We ran r²SCAN on low-density amorphous InGaZnO₄ (mass density 4.75 g/cm³) containing an H_i defect (charge -1, with H bonded to Zn at 1.64 Å, In at 2.12 Å, Zn at 2.13 Å, and 2.48 Å from the nearest O) (remark: a learned potential made the glass; this method's wavenumbers just missed their lab check) and found that its wavenumber of the stiffest harmonic H mode is 1554 cm⁻¹ and its Bader charge on H is -0.47 e.